DFT results

tetragonal Bi3O4Br in P4/mmm, No. 123, neutral Bi self-interstitial (Bi(i)), 32-atom supercell, referenced to the pure elements / PBEsol / formation enthalpy: 5.00 eV